With PBE+D3(BJ), we obtain for YLa$_{3}$O$_{4}$I$_{4}$ [I4mm] a mean electronic relative permittivity of 4.983, a long-wavelength refractive index (mean over directions) of 2.232 and a birefringence (extraordinary less ordinary index) of -0.142.
Calculations on HfZr$_{2}$GeO$_{8}$ [I$\bar{4}$] with GGA-PBEsol yield a mean electronic relative permittivity of 5.124.